Calculated properties

Formula, Space group, System, Method, Remark, Result
Ga4Rh5Fe, "P4/mmm, #123", -, PET-OMat-S (machine-learned potential), -, lowest Γ-point phonon frequency excluding acoustic modes (imaginary reported as negative) 55.74 cm^-1
NpB2, P6/mmm, "neutral B vacancy, 24-atom cell, B-rich", OFR2, doubtful: it includes the strain energy of another functional's geometry, formation energy 3.07 eV
In5AgMg4, "P4/mmm, #123", "neutral Mg vacancy (V_{Mg}) (site 1 of 2), supercell size: 40 atoms", DFT-r2SCAN, -, average outward movement of the atoms coordinating the defect site -0.029 Å; maximum atomic displacement in the host lattice 0.065 Å
InPd5Se, "P4/mmm, #123", -, DFT-HSE06, -, mean density of states in a window of roughly ±0.4 eV centred on E_F 0.317 states/eV per atom
AgMgRbTe2(100) surface, "I-4m2, #119", 6.7 Å thick film, HISS+SOC, -, calculated direct band gap 1.359 eV
RhIr5, "Amm2, #38", -, r²SCAN+D3(BJ)-ATM, -, mean density of states in a window of roughly ±0.4 eV centred on E_F 1.209 states/eV per atom
BaSrIn, -, "(110) film, about 14 Å thick, with Na for the outermost Ba", HISS, -, mean density of states in a window of roughly ±0.2 eV centred on E_F 1.116 states/eV per atom
K2TlCsS2, "Pmn2_1, #31", -, DFT-PBEsol, -, threshold energy for strong absorption (10 per micrometer) 2.307 eV; reflectivity at 589 nm 24.95 %; real refractive index (589 nm) 2.989; absorption index k at 589 nm 0.135; real refractive index (193 nm) 1.453; absorption index k at 193 nm 1.002